DFT results

Crystal & Space group & Functional & Result \\
\hline
ordered PbZr$_{0.5}$Ti$_{0.5}$O$_{3}$ & Imm2 & PBE & average volume per atom 13.9 Å3/atom \\
Sr$_{2}$ZrSnO$_{6}$ & Fm-3m & HSE06+D3(BJ) & calculated smallest direct gap 5.902 eV \\
Ge$_{3}$Bi$_{2}$Se$_{3}$Te$_{3}$ & C2/m & PBE & mean Bi-site bond distance (CN = 6) 3.044 Å \\
HfTaC$_{2}$ & P4/mmm & PBEsol & average volume per atom 11.5 Å3/atom \\